{"formula": "Cd3Mn2O5", "sg": "R-3m", "xc": "HSE06", "bandgap calculated with the HSE06 hybrid functional [eV]": 0.67}
{"formula": "SBr4", "sg": "P213", "xc": "r2SCAN+rVV10", "mean atomic volume [Å3/atom]": 33}